Compound  Symmetry  Method  Result
C2H8NCl  P2_1/m  r2SCAN+rVV10  ΔHf -0.41 eV/atom
Y4MgS7  Cm  hybrid DFT (HSE06)  calculated direct gap Eg^dir 2.29 eV; calculated band gap with SOC 1.82 eV
Sc4SnC2Sb  P-6m2  DFT (r2SCAN)  ΔHf -0.83 eV/atom
Ba2PdSb2  C2/m  r2SCAN+rVV10  Re(ε) at 633 nm 5.5; ε″(633 nm) 11